Within SOGGA, the (100) surface of Mg₂ScZn [I4/mmm] (thickness t = 9.0 Å) is found to have a DOS within ~0.2 eV of EF of 0.664 states/eV per atom. Within DFT-PBEsol, the (100) surface of TiTa [Cmmm] (thickness t = 4.6 Å) is found to have a WF of 4.5 eV. Within DFT-PBEsol, a neutral Ta antisite on the Na site in NaLiTa₂S₄ [P3̄m1] (72-atom cell, μi = μi(pure element)) is found to have a ΔEf of 4.1 eV. Within r2SCAN+rVV10, a sheet of InNbO3 [R-3] (2 layers) is found to have an average nearest-neighbour interatomic distance of 2.014 Å, a vertical distance between the top and bottom atoms of 12.02 Å and an average interlayer distance d of 6.983 Å.